{"formula": "a-Ge₄₈Te₁₄Se₃₈ (at.%)", "xc": "DFT-r2SCAN", "remark": "a learned potential made the glass", "static relative permittivity εr": 23.841}
{"formula": "a-(Bi₂O₃)₀.₃₇₉(PbO)₀.₆₂₁", "xc": "r²SCAN+rVV10", "remark": "a learned potential made the glass; the cells have voids", "cv (harmonic, 500 K) [J/(g K)]": 0.234, "cv (harmonic, 600 K) [J/(g K)]": 0.238}
{"formula": "a-(ZrO₂)₀.₆₃₉(La₂O₃)₀.₁₉(Y₂O₃)₀.₁₇", "xc": "r²SCAN+rVV10", "remark": "a learned potential made the glass", "dens. [g/cc]": 5.68}
{"formula": "amorphous La71Zr29 oxide", "xc": "r²SCAN+rVV10", "remark": "a learned potential made the glass; this method failed its lab check; its conductivities tend to be low", "thermal conductivity at 100 K from Allen-Feldman theory [W m-1 K-1]": 0.426, "thermal conductivity at 150 K from Allen-Feldman theory [W m-1 K-1]": 0.564, "thermal conductivity at 200 K from Allen-Feldman theory [W m-1 K-1]": 0.656, "thermal conductivity at 250 K from Allen-Feldman theory [W m-1 K-1]": 0.717, "thermal conductivity at 400 K from Allen-Feldman theory [W m-1 K-1]": 0.805, "thermal conductivity at 500 K from Allen-Feldman theory [W m-1 K-1]": 0.830}
{"formula": "amorphous B80C20 at 1.972 g/cm³", "xc": "r²SCAN+rVV10", "remark": "a learned potential made the glass", "pressure (p) [GPa]": -7.0}
{"formula": "a-(Al₂O₃)₀.₂₇₉(SiO₂)₀.₃₉₅(GeO₂)₀.₂₄₅(B₂O₃)₀.₀₈₂", "xc": "r²SCAN+rVV10", "remark": "a learned potential made the glass", "mass density ρm [g/cc]": 2.822, "elastic modulus [GPa]": 74.686, "average coordination number of the cations": 4.027, "mean bond length [Å]": 1.697, "energy of formation [eV/atom]": -2.725}
{"formula": "a-Ge₄₇Se₅₃ (at.%)", "xc": "r²SCAN with HSE06's shift", "remark": "a learned potential made the glass", "refractive index at 1550 nm": 3.315}
{"formula": "amorphous Sc2O3", "case": "H on O's site", "xc": "DFT-HSE06", "remark": "this method missed its lab check; a learned potential made the glass; only 2 of 6 sites gave a value", "site-to-site standard deviation of the vertical transition level (0 → -1) relative to the valence band maximum [eV]": 0.21}
{"formula": "a-Zr₁₈.₁₈Al₁₈.₁₈O₆₃.₆₄ (at.%)", "case": "vanadium-for-Zr substitution, avg. over sites", "xc": "DFT-HSE06", "remark": "this method failed its lab check; a learned potential made the glass", "(0/+) charge transition level above the VBM [eV]": 1.87, "(0/+) charge transition level below the CBM [eV]": 3.41, "(-/0) charge transition level above the VBM [eV]": 2.84, "(-/0) charge transition level below the CBM [eV]": 2.43, "(2-/-) charge transition level above the VBM [eV]": 4.45, "(2-/-) charge transition level below the CBM [eV]": 0.82}
{"formula": "a-(Ta₂O₅)₀.₇₇(Y₂O₃)₀.₂₃", "xc": "r²SCAN+rVV10", "remark": "a learned potential made the glass", "κ_min (Cahill-Pohl, 300 K) [W m-1 K-1]": 0.79, "high-temperature amorphous limit of thermal conductivity (Cahill–Pohl) [W m-1 K-1]": 0.86, "longitudinal elastic wave speed [km/s]": 4.24, "vT [km/s]": 2.21}
{"formula": "a-(ZrO₂)₀.₅₁₄(La₂O₃)₀.₂₁₅(Al₂O₃)₀.₁₇₄(SiO₂)₀.₀₉₇", "xc": "r²SCAN+rVV10", "remark": "a learned potential made the glass", "cv (harmonic, 500 K) [J/(g K)]": 0.531, "cv (harmonic, 600 K) [J/(g K)]": 0.550}
{"formula": "a-Si₃₆.₃₆N₁₈.₁₈O₄₅.₄₅ (at.%)", "case": "Sn_Si defect", "xc": "DFT-HSE06", "remark": "this method failed its lab check in oxides; a learned potential made the glass; HSE06 spreads holes too much in silica", "σ of ε(0/-1) − E_VBM over sites [eV]": 0.84, "σ of ε(-1/-2) − E_VBM over sites [eV]": 0.57, "σ of ε(0/-2) − E_VBM over sites [eV]": 0.61}
{"formula": "amorphous Fe₅₂Co₃₄B₁₄ alloy (at.%)", "xc": "DFT-r2SCAN", "remark": "a learned potential made the glass", "cv (harmonic, 500 K) [J/(g K)]": 0.470, "cv (harmonic, 600 K) [J/(g K)]": 0.476}
{"formula": "amorphous La46Hf38Si16 oxynitride with 6% N", "xc": "DFT-r2SCAN", "remark": "a learned potential made the glass", "static relative permittivity εr": 19.254}
{"formula": "a-(TiO₂)₀.₆₁(ZnO)₀.₃₉", "xc": "r²SCAN+rVV10", "remark": "a learned potential made the glass", "mass density ρm [g/cc]": 4.517, "elastic modulus [GPa]": 111.441, "average coordination number of the cations": 5.212, "mean bond length [Å]": 1.960, "energy of formation [eV/atom]": -2.794}
{"formula": "InGaZnO4 glass", "case": "nitrogen interstitial, mean of the individual site values", "xc": "DFT-HSE06", "remark": "this method missed its lab check; a learned potential made the glass", "vertical (Franck–Condon) -3 → -2 transition level above the VBM [eV]": 1.45, "E_CBM − ε_vert(-3→-2) [eV]": 1.22}